Computed values

RPBE on r2SCAN geometries gives diffusion of interstitial Fe in tantalum(III) nitride (TaN) (P-62m) (remark: not checked against measurements; may not be converged with the cell's size; a lower path may be missing) a solution energy at the highest saddle (against bulk Fe) of 7.44 eV.
optB86b-vdW on r2SCAN geometries gives diffusion of interstitial Be in moly disilicide (MoSi2) (I4/mmm) (remark: not checked against measurements; may not be converged with the cell's size) a solution energy at the highest saddle (against bulk Be) of 4.76 eV.